Calculated properties

Formula, Functional, avg. 1NN shell distance (Gd site) [Å]
monoclinic gadolinium sesquioxide, GGA-PBEsol, 2.351